We ran PET-OMAD-S (machine-learned potential) on ZrTaSi2 (space group Pmmm) and found that its bulk modulus K is 154 GPa.
We ran PET-OMat-S (machine-learned potential) on RuMnVTi (space group P4mm, No. 99) and found that its bulk modulus K is 210 GPa.